First-principles data

| Formula | System | Method | Ionization energy [eV] |
|---|---|---|---|
| BiSbTe3 | sheet, -0.75% uniaxial strain in its plane, at right angles to a shortest lattice vector | PBE+D4 | 5.1 |
| GeSe | sheet, -2% uniaxial strain in its plane, at right angles to a shortest lattice vector | DFT (PBE) | 4.2 |